First-principles data

compound; system; theory; smallest interatomic distance between non-bonded adsorbate O and surface Cl atoms [Å]; maximum change in O–O bond length upon adsorption [Å]
O2 adsorbed on chlorinated α-Al2O3(0001), with 5.1 terminal Cl and 5.1 bridging OH per nm²; coverage 0.73 per nm², intact; r2SCAN+rVV10; 3.49; 0.000